Computed values

Compound & Space group & Method & Calculated band gap [eV] & measured \\
\hline
Nb$_{2}$O$_{5}$ & No. 12 & HSE06 & 3.62 & Nb2O5 (phase not stated): band gap 3.4 eV (n-type) \\
La2Hf2O7 & P21 & HSE06 & 5.96 & La2Hf2O7 (amorphous): optical gap 5.18 eV (film, indirect, as-grown, transmittance Tauc plot) \\
MnTi$_{2}$O$_{6}$ & No. 65 & HSE06 & 1.77 & - \\
MgGa$_{2}$SiN$_{4}$ & No. 31 & HSE06 & 4.45 & - \\
AuVO$_{3}$ & No. 57 & HSE06 & 1.04 & - \\
Ba2AgReO6 & Fm-3m & HSE06 & 2.20 & - \\
Sb(BF$_{4}$)F$_{4}$ & No. 63 & r2SCAN+rVV10 & 5.48 & - \\
Cu$_{2}$BeSiTe$_{4}$ & No. 82 & HSE06 & 1.35 & - \\